Calculated properties

NaAgSe (space group P4/nmm, No. 129) (1:1 superlattice) was studied in SevenNet-l3i5 (machine-learned potential), where its Voigt–Reuss–Hill shear modulus equals 10.20 GPa, its Young's modulus E in the Hill approximation equals 27.90 GPa, its Poisson's ratio νH in the Hill approximation equals 0.368, its aggregate compressional wave velocity VP equals 3.189 km s⁻¹, its shear sound speed (polycrystalline) equals 1.459 km s⁻¹ and its elastic Debye temperature θD equals 169.1 K.